Simulation summary

copper(II) tantalate (CuTa2O6) [P-1], (100) surface, 10.9 Å film; PBEsol (remark: not the ground state); electron affinity 5.48 eV
BaMo2F8 [Immm], (010) surface, 12.5 Å film; WC (remark: not the ground state); electron affinity 3.93 eV
Bi2Sb2S3Te3, sheet; SCAN+rVV10; electron affinity 4.92 eV
ordered AlP0.8As0.2 [Cm], (010) surface, 3.9 Å film; PBEsol; electron affinity 3.85 eV